Within PBE, 2H-zinc sulphide (starting from the wurtzite structure) is found to have an E_f of -0.82 eV per atom. Experiment gives ZnS (phase not stated) a formation enthalpy of -206 kJ/mol, or -1.068 eV/atom (298 K). Within PBEsol, zirconium disulfide in Fm-3m (remark: doubtful) is found to have an electronic density of states near the Fermi level (within about 0.2 eV) of 0.177 states/eV per atom. Hg4SSeTe2 in Pm was studied in Stillinger-Weber (force field) (remark: without LO-TO splitting), where its highest optical phonon frequency at Γ equals 321 1/cm. Within PET-OMAD-S (machine-learned potential), Ag₂CuSn in Pmm2 (remark: without LO-TO splitting) is found to have a highest optical phonon frequency at Γ of 181 1/cm. Within rigid-ion Morse (force field), SrCu2O2 in I41/amd (+1% biaxial strain in the (110) plane) (remark: doubtful: it relaxed to a cell whose proportions differ from the given one's by over 8%) is found to have a V/N of 13.8 Å³ per atom. MnO₈RuSr₄ in Cmmm was studied in PBE+U, where its largest on-site spin moment equals 3.810 Bohr magnetons. Within BLYP, C₆NbTa₅ in P-6 is found to have an electronic density of states near the Fermi level (within about 0.4 eV) of 0.497 states/eV per atom. Br₂FeNiP₂ in Pm was studied in PBEsol, where its V/N equals 16.7 Å³ per atom.